DFT results

Q: What does PBE+D3(BJ) give for an atomically thin sheet of WMo$_2$Re$_2$S$_{10}$ in Cm, #8 (2 layers)?
A: The ⟨d$_{NN}$⟩ is 2.381 Å, the thickness d from the bottommost to the topmost atom is 9.270 Å and the avg. interlayer spacing is 6.016 Å.

Q: What does DFT-PBEsol give for the (100) facet of In$_3$Ga$_2$AlP$_6$ in C2, #5 (18.0 Å film)?
A: The ⟨d$_{NN}$⟩ is 2.402 Å, the distance between the top and bottom atomic planes of the slab is 16.62 Å and the shortest nearest-neighbor distance is 2.324 Å.

Task: estimate the DFT-r2SCAN result for the (100) facet of Sc$_5$InN$_6$ in C2/m, #12 (6.8 Å film).
Answer: ⟨d$_{NN}$⟩ 2.224 Å, distance between the top and bottom atomic planes of the slab 4.598 Å and shortest nearest-neighbor distance 2.203 Å

Task: estimate the DFT (LDA) result for the (11$\bar{2}$0) facet of PbSnSb$_2$ in R3m, #160 (4.1 Å film).
Answer: ⟨d$_{NN}$⟩ 2.986 Å, distance between the top and bottom atomic planes of the slab 2.787 Å and shortest nearest-neighbor distance 2.787 Å

Q: What does DFT-PBE give for the (110) facet of VAl in P4/mmm, #123 (11.3 Å film)?
A: The ⟨d$_{NN}$⟩ is 2.631 Å, the distance between the top and bottom atomic planes of the slab is 9.545 Å and the shortest nearest-neighbor distance is 2.560 Å.

Q: What does DFT-PBEsol give for the (010) surface of TiPdSi2 in Pmc21 (4.8 Å film)?
A: The ⟨d$_{NN}$⟩ is 2.412 Å, the distance between the top and bottom atomic planes of the slab is 3.964 Å and the shortest nearest-neighbor distance is 2.351 Å.

Task: estimate the DFT-PBE result for an atomically thin sheet of Hf$_2$TeSe$_3$.
Answer: ⟨d$_{NN}$⟩ 2.717 Å, thickness d from the bottommost to the topmost atom 3.413 Å, a-axis lattice constant 3.819 Å, b lattice parameter 6.615 Å, average nearest-neighbor distance around Se (CN = 3) 2.686 Å and average nearest-neighbor distance around Te (CN = 3) 2.905 Å

Task: estimate the PBE+D3(BJ) result for a sheet of NbMoSe4 in Pmma (2 layers).
Answer: ⟨d$_{NN}$⟩ 2.550 Å, thickness d from the bottommost to the topmost atom 9.708 Å and avg. interlayer spacing 6.301 Å

Task: estimate the DFT-PBEsol result for the (001) facet of ZrTiO$_4$ in C2/m, #12 (13.0 Å film).
Answer: ⟨d$_{NN}$⟩ 1.903 Å, distance between the top and bottom atomic planes of the slab 11.33 Å and shortest nearest-neighbor distance 1.790 Å

Task: estimate the PBE+D3(BJ) result for a sheet of TaNbS2Se2 in C2/m (1 layer).
Answer: ⟨d$_{NN}$⟩ 2.510 Å, thickness d from the bottommost to the topmost atom 3.429 Å, a-axis lattice constant 3.397 Å and b lattice parameter 5.870 Å

Q: What does DFT-r2SCAN give for the (010) facet of Sc$_3$AlN$_4$ in C2/m, #12 (7.7 Å film)?
A: The ⟨d$_{NN}$⟩ is 2.040 Å, the distance between the top and bottom atomic planes of the slab is 6.162 Å and the shortest nearest-neighbor distance is 1.874 Å.

Task: estimate the DFT-PBEsol result for the (11$\bar{2}$0) facet of AgAl in R$\bar{3}$m, #166 (10.2 Å film).
Answer: ⟨d$_{NN}$⟩ 2.721 Å, distance between the top and bottom atomic planes of the slab 8.613 Å and shortest nearest-neighbor distance 2.683 Å

Task: estimate the DFT-PBEsol result for the (101) facet of β-BaZn$_2$As$_2$ in I4/mmm, #139 (11.7 Å film).
Answer: ⟨d$_{NN}$⟩ 2.659 Å, distance between the top and bottom atomic planes of the slab 10.66 Å and shortest nearest-neighbor distance 2.407 Å

Task: estimate the DFT-PBEsol result for the (0001) facet of hexagonal TaSi$_2$ (10.9 Å film).
Answer: ⟨d$_{NN}$⟩ 2.575 Å, distance between the top and bottom atomic planes of the slab 8.923 Å and shortest nearest-neighbor distance 2.525 Å

Task: estimate the DFT-PBE result for a slab cut parallel to the (001) plane of Au (about 12 Å thick, with Ta for the outermost Au).
Answer: ⟨d$_{NN}$⟩ 2.795 Å, thickness d from the bottommost to the topmost atom 9.501 Å and distance from a substituted site to the nearest host atom in the film 2.727 Å

Task: estimate the DFT-PBEsol result for the (001) surface of ZrGeO4 in I41/a (10.5 Å film).
Answer: ⟨d$_{NN}$⟩ 1.835 Å, distance between the top and bottom atomic planes of the slab 9.691 Å and shortest nearest-neighbor distance 1.780 Å